gaseous benzotriazole by ωB97M-V//ωB97X-D3(BJ) => vertical IE 9.02 eV, ionization energy (adiabatic) 8.77 eV